Simulation summary

Q: What does HSE06 hybrid DFT give for a 2D sheet of Br6GeMn2 (No. 12) (thickness of 2 layers)?
A: The ionization energy is 6.81 eV.